DFT results

SnGe4O9 in C2, Cu interstitial defect
functional: the study of a defect (r2SCAN, against HSE06's band edges)
E_form (mid-gap Fermi level, growth conditions favoring the defect): 0.95 eV
copper interstitial defect formation energy relative to the pure element, with the Fermi level at midgap: 0.95 eV

Mg31Zn8RuO40 in P4/m, H interstitial defect
functional: the study of a defect (r2SCAN, against HSE06's band edges)
E_form (mid-gap Fermi level, growth conditions favoring the defect): 3.29 eV